Simulation summary

When HF2⁻-mediated Si–Ge bond scission in the SiGe model cluster SiH2(GeH3)-GeH3 in water (plus 2 explicit H2O, etchant conc. 1 M, proceeding associatively) is calculated with ωB97M-V/C-PCM//B3LYP-D4 (remark: this method missed its lab check; the change with temperature is unreliable; ωB97M-V's barriers for Ge and SiGe are far above those from measured etch rates), the log10 of the Eyring rate constant per bond (s⁻¹) at 80 °C and 1 M etchant is -0.7.

When the reaction of the SiCN model cluster Si(CH2SiH3)(OH)2-NHSiH3 with HF2⁻ and NH4⁺ in water that breaks the Si–N bond (1 M pre-complexed etchant, +3 explicit H2O, associative route) is calculated with ωB97M-V/C-PCM//B3LYP-D4 (remark: this method missed its lab check; the change with temperature is unreliable; ωB97M-V's Si-N barriers are far below those from measured etch rates), the log10 of the per-bond transition state theory rate in s⁻¹ at 80 °C with 1 M preformed etchant complex is 1.0.

When the aqueous cleavage of the Ga-O bond of Ga(OH)2(H2O)-OSi(OH)3 (a cluster model of a silicate of Ga) by acid hydrolysis with H3O⁺ (microsolvated by 3 additional H2O, c(etchant) = 1 mol/L, bond hydrolysis) is calculated with ωB97M-V/C-PCM//B3LYP-D4 (remark: this method missed its lab check; the change with temperature is unreliable; the metal has fewer neighbors than in many solids, so may react far more easily than its film; the metal may hold too few waters; ωB97M-V's barriers on metals are below measured ones; forms with a further bridge, which can be much lower, were left out), the log10 of the Eyring rate constant per bond (s⁻¹) at 80 °C and 1 M etchant is 6.1.

We ran PBE0-D3(BJ)/SMD//B3LYP-D4 on Si-H cleavage by HF(aq) in SiH(OH)2-H (plus 3 explicit H2O, etchant conc. 1 M, proceeding associatively) (remark: this method missed its lab check; the change with temperature is unreliable) and found that its log10 of the Eyring rate constant per bond (s⁻¹) at 80 °C and 1 M etchant is 2.6.